First-principles data

Calculations on Au₃AlSbBi (space group #11) with DFT-HSE06 yield an average DOS within approximately ±0.4 eV of the Fermi level of 0.295 states/eV per atom.